| Formula | Space group | Functional | Remark | Formation energy [eV/atom] |
|---|---|---|---|---|
| ZrWMo2Se2Te6 | Pm | r²SCAN+rVV10 | doubtful: it includes the strain energy of another functional's geometry | -0.44 |